Within HSE06, ZnBr3 in C2 (on the lattice of CdBr3) (remark: doubtful: it relaxed to a cell whose proportions differ from the given one's by over 8%) is found to have a calculated energy band gap of 3.61 eV.